Computed values

## Bi2RuTiO6 (C2/m)
TPSS results
formation energy: -1.48 eV/atom

## HfTaC2 (R-3m)
DFT (r2SCAN) results
density of states N(E) averaged over approximately E_F ± 0.2 eV: 0.268 states/eV per atom
mean carrier speed at the Fermi energy: 7.816 10⁵ m/s

## Nb8Mn (I4/mmm)
OFR2 results
density of states N(E) averaged over approximately E_F ± 0.2 eV: 1.204 states/eV per atom

## MoRu5CoAl5 (I-4m2)
rev-vdW-DF2 results
theoretical bandgap energy: 0.00 eV